Calculated properties

When P on C's site next to interstitial C in 4H-SiC [P63mc] (on the hexagonal site of C, net spin 0 μB at charge +3 and 1 μB at charge +2, in a metastable form at charge +2) is calculated with HISS (remark: it has rearranged away from the named sites; the pair isn't bound at some charges), the ΔQ in the one-dimensional configuration coordinate diagram (+3/+2) is 1.49 amu^½ Å and the max. atomic displacement, +3/+2 is 0.20 Å.

We ran HISS on a pair made of Al substituting for Hf and an O vacancy (AlHf–VO) in monoclinic HfO$_{2}$ [P2$_{1}$/c] (O sublattice position coordinated by 3 Hf atoms, mean separation 2.08 Å, total spin magnetization 1 μB (charge state +2), 0 μB (charge state +1), metastable state of the +1 defect) and found that its ΔQ in the one-dimensional configuration coordinate diagram (+2/+1) is 5.15 amu^½ Å and its max. atomic displacement, +2/+1 is 0.50 Å.